First-principles data

We ran PET-MAD-S 1.6+D3(BJ) (machine-learned potential) on potassium tantalum niobium oxide (K₂TaNbO₆) (P4/mmm) (at p = 4 GPa) and found that its volume is 12.4 Å3/atom.
We ran PBE+U on KCrV2O7 (P2/c) and found that its ΔEf is -2.37 eV atom⁻¹.